Ir5Co4 intermetallic (#139), (110) surface, 11.0-Å-thick slab by r2SCAN meta-GGA (remark: not the ground state) => DOS within ~0.2 eV of E_F 1.134 states/eV per atom, spin polarization around the Fermi energy -18.51 %, maximum spin magnetic moment on a single atom 2.159 μ_B
LaPtAuAl5 intermetallic (#44) by TM => DOS within ~0.2 eV of E_F 0.306 states/eV per atom
Ta2Mo intermetallic (#12), (100) surface, 12.0-Å-thick slab by HSEsol (remark: doubtful) => DOS within ~0.2 eV of E_F 0.852 states/eV per atom
hafnium rhodium silicide (HfRhSi) (#62), (010) surface, 7.8-Å-thick slab by DFT (PBEsol) => DOS within ~0.2 eV of E_F 0.878 states/eV per atom